Simulation summary

Task: estimate the r²SCAN+D3(BJ) result for AlSe$_2$ in #2 (in the AlS$_2$ lattice).
Answer: calculated band gap 0.8 eV

Q: What does DFT-HSE06 give for CuSn$_2$ in #225 (in the IrSn$_2$ lattice)?
A: The calculated band gap is 0.0 eV.

Task: estimate the rMS-RPBEl result for La$_2$RhIn$_4$Ge$_2$ in #139.
Answer: calculated band gap 0.0 eV

Q: What does HISS give for Pt$_6$Co$_5$Si in #65?
A: The calculated band gap is 0.0 eV.